We ran r²SCAN on CdO$_{2}$Zn (#31) and found that its average on-site force constant of Cd is 152 N/m, its average on-site force constant of Zn is 163 N/m and its average on-site force constant of O is 176 N/m.
When Cr$_{5}$Ge$_{3}$ (#140) is calculated with r²SCAN, the average on-site force constant of Cr is 95 N/m and the average on-site force constant of Ge is 134 N/m.
When CdInPSe (#160) is calculated with r2SCAN+rVV10, the average on-site force constant of Cd is 94 N/m, the average on-site force constant of In is 137 N/m, the average on-site force constant of P is 161 N/m and the average on-site force constant of Se is 122 N/m.
We ran r²SCAN on LLF (#88) and found that its average on-site force constant of Li is 73 N/m, its average on-site force constant of Lu is 287 N/m and its average on-site force constant of F is 115 N/m.
When orthorhombic silicon diphosphide (#55) is calculated with r2SCAN+rVV10, the average on-site force constant of Si is 250 N/m and the average on-site force constant of P is 191 N/m.
When AsCuOPd (#129) is calculated with r²SCAN, the average on-site force constant of Pd is 162 N/m, the average on-site force constant of Cu is 166 N/m, the average on-site force constant of As is 125 N/m and the average on-site force constant of O is 127 N/m.
When C40 tantalum disilicide is calculated with r²SCAN, the average on-site force constant of Ta is 294 N/m and the average on-site force constant of Si is 169 N/m.
We ran r²SCAN on pyrochlore terbium stannate and found that its average on-site force constant of Tb is 187 N/m, its average on-site force constant of Sn is 453 N/m and its average on-site force constant of O is 210 N/m.
We ran r²SCAN on Al$_{3}$As$_{4}$Ga (#215) and found that its average on-site force constant of Ga is 148 N/m, its average on-site force constant of Al is 162 N/m and its average on-site force constant of As is 178 N/m.
We ran r²SCAN on Co$_{4}$CuGaSe$_{8}$ (#216) and found that its average on-site force constant of Cu is 70 N/m, its average on-site force constant of Co is 223 N/m, its average on-site force constant of Ga is 145 N/m and its average on-site force constant of Se is 170 N/m.
When mullite-type Mn$_{2}$O$_{5}$Y is calculated with r2SCAN+U, the average on-site force constant of Y is 206 N/m, the average on-site force constant of Mn is 411 N/m and the average on-site force constant of O is 223 N/m.
We ran r²SCAN on SmTiO3Cl (C2/m) and found that its average on-site force constant of Sm is 224 N/m, its average on-site force constant of Ti is 335 N/m, its average on-site force constant of O is 209 N/m and its average on-site force constant of Cl is 63 N/m.
When O$_{6}$ScY$_{3}$ (#206) is calculated with r²SCAN, the average on-site force constant of Y is 266 N/m, the average on-site force constant of Sc is 203 N/m and the average on-site force constant of O is 169 N/m.
When 2H-niobium diselenide is calculated with r2SCAN+rVV10, the average on-site force constant of Nb is 239 N/m and the average on-site force constant of Se is 145 N/m.
When S$_{2}$SeSr$_{6}$Te$_{3}$ (#12) is calculated with r2SCAN+rVV10, the average on-site force constant of Sr is 72 N/m, the average on-site force constant of Te is 78 N/m, the average on-site force constant of Se is 71 N/m and the average on-site force constant of S is 64 N/m.
When S$_{8}$Sb$_{3}$Ta (#166) is calculated with r2SCAN+rVV10, the average on-site force constant of Ta is 172 N/m, the average on-site force constant of Sb is 134 N/m and the average on-site force constant of S is 102 N/m.